{"formula": "TaCl4", "sg": "C2/m", "xc": "PBE0", "enthalpy of formation [eV per atom]": -1.46, "experiment": "formation enthalpy -705 kJ/mol, or -1.461 eV/atom (monoclinic, 298 K)"}
{"formula": "LiGaSe2", "sg": "Pna21", "xc": "optB86b-vdW", "enthalpy of formation [eV per atom]": -0.90}
{"formula": "corundum-type Ta2Mg4O9", "xc": "HSEsol", "enthalpy of formation [eV per atom]": -3.01}
{"formula": "Cs3Bi2I6Cl3", "sg": "P-3m1", "xc": "MS2", "enthalpy of formation [eV per atom]": -1.19}
{"formula": "La3Te4", "sg": "I-43d", "xc": "RPBE", "enthalpy of formation [eV per atom]": -1.57}
{"formula": "orthorhombic Sn3HgCs2S8", "sg": "P2_12_12_1, No. 19", "xc": "HSE", "enthalpy of formation [eV per atom]": -0.70}
{"formula": "orthorhombic SnMgSrSe4", "sg": "Fdd2, No. 43", "xc": "r2SCANh", "enthalpy of formation [eV per atom]": -1.32}
{"formula": "wurtzite BeO", "xc": "rev-vdW-DF2", "enthalpy of formation [eV per atom]": -2.93, "experiment": "formation enthalpy -3.15 eV/atom (298 K)"}